Formula & Space group & Theory & Mean atomic volume [Å³/atom] \\
\hline
Ba4Cu3O6F2 & I4/mmm & r2SCAN+U & 16.1 \\
InAlS3 & Cmc21 & r2SCAN+rVV10 & 22.3 \\